Simulation summary

Within optB88-vdW//rev-vdW-DF2, the reaction RuF* → Ru* + F* on Ru/Si-terminated CsCl-type RuSi(110) precovered with 4.1 F per nm² (0.97 nm² surface supercell) (remark: the same calculation in rev-vdW-DF2 missed its lab check on clean surfaces' barriers; the surface itself rearranges) is found to have an activation barrier from the adsorbed reactant of 0.84 eV, a reverse activation barrier from the separately adsorbed products of 0.75 eV and an energy of the transition state less that on the clean surface, both relative to the gas of -0.02 eV. Interstitial Mn in alpha-Ga2O3 (R-3c) was studied in r2SCAN, where its distance from the Mn atom to its nearest neighbour, O (charge +4) equals 1.89 Å, its distance from the Mn atom to its nearest neighbour, O (charge +2) equals 2.08 Å and its distance from the Mn atom to its nearest neighbour, O (charge +1) equals 2.12 Å. the transition state of the gas-phase protolysis MoO2BrF + HF → MoO2F2 + HBr (singlet path) was studied in ωB97X-D3(BJ), where its H-Br distance (forming bond) equals 1.57 Å and its H-Br Mayer bond order (forming bond) equals 0.66. Within HSE06, an interfacial N dangling bond backed by three Ga, with F added, in SiO2 on the polar faces of GaN (at a depth of 1.1 Å in GaN, measured from interface 2 between its N face (000-1) and SiO2) (remark: one site in one model) is found to have a net spin moment (charge state 0) of 0.00 μB, a length of the F atom's shortest bond, to N (charge state 0) of 1.444 Å and an intrinsic atomic orbital (IAO) charge of the F atom (charge state 0) of -0.19 e. Within rev-vdW-DF2, the reaction Ti(CH3)Cl3* + SiCl3* → Ti(CH3)Cl2* + SiCl4* on Si/Ti-terminated Ti5Si3(0001) (remark: this method missed its lab check; the program warned about an electronic state; the path may rise further; only an estimate, as no saddle converged) is found to have an activation barrier from the separately adsorbed reactants of 3.71 eV. Within r2SCAN, an N vacancy with added 2 H near the interface of pseudomorphic Al0.25Ga0.75N on GaN(0001) (1.0 Å into the Al0.25Ga0.75N from interface 1, the Ga face, (0001), of GaN against Al0.25Ga0.75N) (remark: one site in one model; one charge is only metastable; the same calculation in HSE06 missed its lab check) is found to have a transition level above valence band of GaN (+2/+1) of -0.89 eV, a transition level above valence band of GaN (+1/0) of 2.77 eV, a transition level above valence band of GaN (+1/-1) of 2.69 eV and a transition level above valence band of GaN (0/-1) of 2.61 eV. An In atom (bonded to 6 O at 2.07 to 2.38 Å; 3.4 Å from the defect's centre; 0.1 Å into the amorphous InGaZnO4 from the interface) at an O vacancy with added H and F (charge +2; 0.9 Å into the amorphous InGaZnO4 from the interface) in a stack of a-SiO2/a-InGaZnO4 stack (model 2) was studied in PBEsol ΔSCF on HSE06 geometries (remark: atoms' shifts narrowly missed their lab check; one small model of the interface), where its core-level In 3d binding-energy shift (relative to the mean line inside the amorphous InGaZnO4 without the defect) equals 0.68 eV, its initial-state part of the In 3d shift (relative to the mean line inside the amorphous InGaZnO4 without the defect) equals 0.48 eV and its final-state (screening) part of the In 3d shift (relative to the mean line inside the amorphous InGaZnO4 without the defect) equals 0.20 eV. Within HSE06 on r2SCAN geometries, an added Ba atom in a-Si2N2O (averaged over the lowest-energy site in each cell) (remark: not checked against measurements; a learned potential made the glass; the guest binds to a flaw of the glass in some cells; a charge between them is left out, as it didn't stay on the guest) is found to have a transition level above valence band (+2/0) of 2.37 eV. The reaction Al-O + NH3 → Al-NH2 + H-O of one molecule with one Al-O bond in a-Al3O3N (one site chosen for a low TS energy: bond length 1.98 Å, Al under attack bound to 4 O and 1 N, departing O bound to 3 Al at 89° and 138° from the bond) was studied in r2SCAN+rVV10 (remark: a learned potential made the glass; other bonds change too), where its zero-point correction to the energy of the molecule beside the bond before it reacts (relative to the free gas and the empty glass) equals 0.15 eV. Within HSE06, the point defect Cr_B in c-boron nitride (charge -1, spin 2, about Cs symmetry, nucleus: N with 3 B at 1.50 to 1.51 Å and 1 Cr at 1.84 Å, 1.84 Å from the atom with the most spin) is found to have an isotropic ¹⁴N hyperfine coupling a of -3.05 MHz, an axial ¹⁴N hyperfine coupling b (A∥ = a + 2b) of -0.41 MHz, a quadrupole coupling eQVzz/h of ¹⁴N of -1.92 MHz, a field-gradient asymmetry η of 0.02, a net spin on the atom (in its Voronoi cell) of 0.026 electrons and a net s spin on the atom (in its PAW sphere) of -0.005 electrons. Within LAK on r2SCAN geometries, a Zn atom (with a share of the trapped electrons; neighbours O at 1.99, 2.01 and 2.08 Å; nearest metal In at 2.69 Å; 1.78 Å from the defect) at an O vacancy holding one H (charge -1; as H on metal; the missing O was bonded to 1 In and 2 Zn; nearest metals Zn at 1.8 Å, In at 1.9 Å, Zn at 1.9 Å, In at 3.1 Å and Ga at 3.5 Å) in amorphous oxide with a metal composition of In:Ga:Zn = 3:1:2 (remark: such values missed their lab check; a learned potential made the glass; it may ionize in a larger cell; metals trap two of the electrons, and in HSE06 such forms are almost never as stable as charge +1) is found to have a quadrupole coupling C_Q of ⁶⁷Zn of -13.0 MHz and a field-gradient asymmetry η of 0.76. Within r2SCAN+rVV10, RP-structured Sr4Hf3O10 ((001) layer biaxially strained by 0%, P21/c space group) (remark: not checked against measurements; the Ruddlesden-Popper cell can't hold tilts that may lower it) is found to have a mean bond length of Sr of 2.654 Å, a shortest bond of Sr of 2.428 Å, an effective coordination number of Sr of 7.4, a largest displacement of Sr from its ideal site of 0.16 Å, a mean bond length of Hf of 2.076 Å and a shortest bond of Hf of 2.063 Å. an isolated slab with 8 metal-atom layers built from bulk non-polar Pbcn Hf0.5Zr0.5O2 in the (101) orientation (indices based on a 4.9 × 5.7 × 5.2 Å unit cell, layered Hf/Zr ordering, 3 adsorbed H2O per face, 41 Å² surface cell) was studied in r2SCAN+rVV10 (remark: the same calculation in HSE06 missed its lab check; sensitive to the arrangement of H; the k-mesh can miss a band edge), where its ionisation energy (from the bulk band edge, mean of both faces) equals 6.34 eV. An ordered monolayer of the phosphonic acid C6H2F5O3P (R-PO(OH)2 → RPO3H* + ½ H2, R = pentafluorophenyl) on bare Al(111) (3.63 molecules per nm², 2 per cell) was studied in rev-vdW-DF2 (remark: this kind of calculation missed its lab check), where its monolayer thickness (from the uncoated surface's top atom to the molecules', not counting H) equals 8.1 Å. An O atom (bonded to 3 In and 1 Zn; 2.98 Å from the defect) at an O vacancy (charge +2; the missing O was bonded to 1 In and 2 Ga; nearest metals Ga at 1.7 Å, In at 2.3 Å, Ga at 2.9 Å, Ga at 3.0 Å and In at 3.5 Å) in amorphous In-Ga-Zn oxide (In:Ga:Zn = 3:2:1) was studied in r2SCAN (remark: such values missed their lab check; a learned potential made the glass; the sign means little, as η is near 1), where its quadrupole coupling C_Q of ¹⁷O equals -1.92 MHz and its field-gradient asymmetry η equals 0.90. The point defect Hg_Ga in GaN (gallium nitride) (charge 0, spin 1/2, about Cs symmetry, nucleus: Ga with 4 N at 1.94 to 1.95 Å, 3.51 Å from the atom with the most spin) was studied in r2SCAN on HSE06 geometries (remark: the isotropic part lacks core polarization; in a test radical the isotropic part was over 25% off the all-electron value), where its isotropic ⁶⁹Ga hyperfine coupling a equals -15.1 MHz and its axial ⁶⁹Ga hyperfine coupling b (A∥ = a + 2b) equals 0.44 MHz. Tc on Sn's site in rutile SnO2 (P42/mnm) (charge +1, spin 1, about C2h symmetry, nucleus: Sn with 6 O at 2.05 to 2.14 Å, 3.73 Å from the atom with the most spin, mean of 4 alike) was studied in HSE06, where its net spin on the atom (in its Voronoi cell) equals 0.003 electrons, its net s spin on the atom (in its PAW sphere) equals 0.002 electrons, its net p spin on the atom (in its PAW sphere) equals 0.002 electrons and its net d spin on the atom (in its PAW sphere) equals 0.002 electrons. the bond-breaking step SiICH3* → CH3* + SiI* on C54-TiSi2(131) (a < b < c) terminated in Si/Ti was studied in r2SCAN+rVV10//rev-vdW-DF2 (remark: not checked against measurements), where its reaction energy (each species adsorbed separately) equals -0.40 eV. A C atom (in CH3; bonded to 3 H, and to Si of the surface) of reacted AlMe2Cl (split into CH3AlCl2 (with Cl from the slab, on Cl) and CH3 (on Si)) on SiO2(101) (α-cristobalite, 4.9 Cl nm⁻²) (adsorbed at an areal density of 0.61/nm²) was studied in r2SCAN+rVV10 (remark: other products may be lower), where its bond length C-H equals 1.09 Å, its bond length C-Si (to the surface) equals 1.83 Å and its height above the adsorbate-free surface's top heavy atom equals -0.6 Å. N$_{2}$H$_{4}$* dissociation to 2 NH$_{2}$* on Rh(100) was studied in harmonic transition-state theory on r2SCAN+rVV10//rev-vdW-DF2 (remark: the same calculation in rev-vdW-DF2 missed its lab check on barriers), where its log10 of the forward rate constant in s⁻¹ (200 °C) equals 8.8, its log10 of the forward rate constant in s⁻¹ (300 °C) equals 9.7, its log10 of the forward rate constant in s⁻¹ (400 °C) equals 10.3, its log10 of the backward rate constant in s⁻¹ (300 °C, per site at unit coverages) equals -8.5 and its log10 of the reaction probability per collision from the gas (300 °C) equals 0.0. Within HISS, an N vacancy with added Cl near the interface of Al2SiO5 on GaN(0001) (1.5 Å into the GaN from interface 1, the Ga face, (0001), of GaN against Al2SiO5) (remark: one site in one model; not checked against measurements) is found to have a binding energy (positive if bound) relative to a free Cl atom (Fermi level at the CBM of GaN) of -0.13 eV. the reaction MoH2Cp2* → MoHCp2* + H* on Mo(321) precovered with 10.8 O per nm² (1.67 nm² surface supercell) was studied in r2SCAN+rVV10//rev-vdW-DF2 (remark: the same calculation in rev-vdW-DF2 missed its lab check on clean surfaces' barriers; an adsorbate's ring lies on the surface, and has nearly left its metal; an adsorbed state may be short-lived; it may split as it lands; no saddle, as the path falls straight to the products; the top lies below the separated reactants or products), where its energy of the proposed path's top above the adsorbed reactant equals -0.04 eV. Within PBEsol on r2SCAN geometries, niobium diffusion via vacancies in Pd2Si (palladium silicide) (P-62m, no. 189) (replacing palladium, with a palladium-site vacancy as its partner) (remark: the same calculation in r2SCAN missed its lab check) is found to have an activation energy of diffusion at a fixed vacancy concentration of 1.75 eV. monoclinic (P21/c) ZrO2 with Ti on 12.5% of the cation sites (clamped to the polar phase's (111) plane at -2% biaxial strain, in its own lowest orientation, one quasi-random Zr28Ti4O64 cell) was studied in r2SCAN (remark: not checked against measurements; the monoclinic phase is strongly distorted), where its energy relative to the polar Pca21 film equals -25.0 meV per formula unit.